DFT results

compound & system & functional & remark & result \\
\hline
freestanding (101)-oriented HfO$_{2}$ thin film 8 cation layers thick, cut from the ferroelectric orthorhombic Pca2_1 phase & polar axis c, with 1 × (O²⁻ added on the positive face and O²⁻ taken off on the negative face) per 36 Å² cell & r2SCAN+rVV10 & not checked against measurements & average Bader charge per cation in cation layer 1 from the P+ surface 2.56 e; average Bader charge per cation in cation layer 2 from the P+ surface 2.64 e; average Bader charge per cation in cation layer 3 from the P+ surface 2.66 e; average Bader charge per cation in cation layer 4 from the P+ surface 2.66 e; average Bader charge per cation in cation layer 5 from the P+ surface 2.66 e; average Bader charge per cation in cation layer 6 from the P+ surface 2.65 e \\
free-standing θ-Al$_{2}$O$_{3}$(100) slab (C2/m) with 6 cation layers & hkl for a 11.8 × 2.9 × 5.6 Å cell, 2×1 in-plane cell, +2 H$_{2}$O per face per 33 Å² & r2SCAN+rVV10 & not checked against measurements & mean Bader charge of the cations in cation layer 1, counted inward from the surface and averaged over the two faces 2.50 e; mean Bader charge of the cations in cation layer 2, counted inward from the surface and averaged over the two faces 2.50 e; mean Bader charge of the cations in cation layer 3, counted inward from the surface and averaged over the two faces 2.51 e \\
freestanding (011)-oriented ZrO$_{2}$ thin film 8 cation layers thick, cut from the ferroelectric orthorhombic Pca2_1 phase & polar axis along c, under -1.5% biaxial strain, clean surfaces labeled by the as-cut polarization & r2SCAN+rVV10 & not checked against measurements; the film left that phase as it relaxed, and what it became depends on the search & average Bader charge per cation in cation layer 1 from the P+ surface 2.62 e; average Bader charge per cation in cation layer 2 from the P+ surface 2.65 e; average Bader charge per cation in cation layer 3 from the P+ surface 2.66 e; average Bader charge per cation in cation layer 4 from the P+ surface 2.67 e; average Bader charge per cation in cation layer 5 from the P+ surface 2.67 e; average Bader charge per cation in cation layer 6 from the P+ surface 2.66 e \\
freestanding (011)-oriented Hf$_{0.5}$Zr$_{0.5}$O$_{2}$ thin film 8 cation layers thick, cut from the ferroelectric orthorhombic Pca2_1 phase & c-axis polarization, alternating hafnium and zirconium planes, H$_{2}$O uptake of 1 per 37 Å² per side & r2SCAN+rVV10 & not checked against measurements; it may have no barrier to the lower form; only metastable & average Bader charge per cation in cation layer 1 from the P+ surface 2.62 e; average Bader charge per cation in cation layer 2 from the P+ surface 2.67 e; average Bader charge per cation in cation layer 3 from the P+ surface 2.66 e; average Bader charge per cation in cation layer 4 from the P+ surface 2.67 e; average Bader charge per cation in cation layer 5 from the P+ surface 2.67 e; average Bader charge per cation in cation layer 6 from the P+ surface 2.67 e \\